Mg2Hg2SeTe3 in Pm by HSE06 => volume 32.8 Å^3/atom
α-MoB2 in P6/mmm, Nb substituting for Mo, 25% Nb by r2SCAN => lattice parameter along the a axis 3.040 angstrom, c-axis length 3.324 angstrom, mean dopant-site bond length (CN = 12) 2.420 angstrom, change in cell volume per atom 1.311 %